First-principles data

## Sc5Co4Cu (P4/mmm), (110) surface, 4.3 Å film
HISS results
workfunction: 3.04 eV

## MgRuRhSi (F-43m), (110) surface, 12.6 Å film
DFT (PBEsol) results
workfunction: 4.40 eV

## ruthenium aluminum phosphide Ru6Al5P (Immm, no. 71), (001)-oriented surface, 6.3-Å-thick slab
DFT (PBEsol) results
workfunction: 4.81 eV

## Hf4Ru3Ir, (100) film, about 11 Å thick ({110} on the underlying cubic axes)
DFT (PBEsol) results
workfunction: 4.46 eV

## Ba3Ag4Sn2 (C2/m), (001) surface, 9.3 Å film
DFT (PBEsol) results
workfunction: 3.54 eV

## Be6NiZn (R-3m), (11-20) surface, 7.3 Å film
DFT (r2SCAN) results
workfunction: 5.01 eV

## La3ZnIn2 (P4/mmm), (110) surface, 10.6 Å film
r²SCAN+SOC results
workfunction: 2.94 eV

## BaPdGe (P213), (110) surface, 14.3 Å film
HISS results
workfunction: 2.34 eV